First-principles data

When H* on Ir(211) in the presence of 1.6 adsorbed MeCp per nm² (periodic surface cell of 1.82 square nanometres) is calculated with optB88-vdW//rev-vdW-DF2 (remark: the same calculation in rev-vdW-DF2 missed its lab check on clean surfaces), the E_f [reference species: H2(g)] is -0.71 eV.

We ran r²SCAN+rVV10 on the reaction PH3(g) → PH2* + H* (dissociative adsorption; PH2 goes to the In atom and H to the As atom) at two bonded surface atoms (bare In and bare As) on clean (110) face of InAs (1.57 nm² simulation cell) and found that its R(P-In) in the transition-state geometry, new bond is 2.58 Å, its R(H-As) in the transition-state geometry, new bond is 1.73 Å, its TS bond length of the P–H bond that is cleaved is 1.84 Å and its lower bound on the imaginary frequency of the transition state is 812 1/cm.

When the reaction SiI* + H* → HI* + Si* on Si-terminated TaSi2(10-12) precovered with 7.9 Si per nm² (periodic surface cell of 1.53 square nanometres) is calculated with optB88-vdW//rev-vdW-DF2 (remark: the same calculation in rev-vdW-DF2 missed its lab check on clean surfaces' barriers; the clean surface's value is doubtful; the top lies below the separated reactants or products), the coverage-induced shift of the transition-state energy from its clean-surface value, both relative to the gas phase is -0.21 eV.

We ran r²SCAN with a full core hole on an O atom (neighbours Ga at 1.90 Å (which has 6 O), In at 2.11 Å (5 O), In at 2.18 Å (6 O)) in amorphous In-Ga mixed oxide with a molar In-to-Ga ratio of 3:1 (sample 7, generated by quenching, no defect introduced, smeared by 1 eV, energy axis anchored to the peak position measured for ZnO) (remark: not checked against measurements; a learned potential made the glass) and found that its X-ray absorption cross-section σ at O K-edge peak 1 of 3 is 0.83 Mb, its absolute height of the 2nd of 3 peaks in the oxygen K-edge absorption spectrum is 0.80 Mb and its O K-edge absorption cross section at the 3rd of 3 peaks is 0.70 Mb.